DFT results

r2SCAN+rVV10//rev-vdW-DF2 run on the reaction Si2H6* → 2 SiH3* on Mo(321) precovered with 3.6 N(CH3)2 per nm², 1.11 nm² cell (remark: the same calculation in rev-vdW-DF2 missed its lab check on clean surfaces' barriers; the layer rearranges into a higher form than its reference, and a lower one may exist; getting through the layer probably has a higher barrier; only an estimate, as no saddle converged; the top lies below the separated reactants or products) finished: energy of the activated complex relative to the reactant in the gas phase = -0.60 eV
optB88-vdW//rev-vdW-DF2 run on the reaction Ru(cod)(CO)3* → Ru(CO)3* + cod* on Ru(0001) precovered with 7.5 NH per nm², 1.59 nm² cell, cod: 1,5-cyclooctadiene (remark: the same calculation in rev-vdW-DF2 missed its lab check on clean surfaces' barriers; the layer has a lower arrangement that the search missed; only an estimate, as no saddle converged) finished: energy of the activated complex relative to the reactant in the gas phase = -0.83 eV, change in transition-state energy from the clean surface, with both energies relative to the gas = 0.88 eV
optB88-vdW//rev-vdW-DF2 run on surface step Rh(acac)3* → Rh(acac)2* + acac* on a slab of Rh(211) carrying 0.6 preadsorbed CH₃ per nm², 1.78 nm² cell, acac: acetylacetonate (remark: the same calculation in rev-vdW-DF2 missed its lab check on clean surfaces' barriers; any barrier to entering the layer is left out; DFT didn't follow the whole path) finished: energy of the activated complex relative to the reactant in the gas phase = -2.06 eV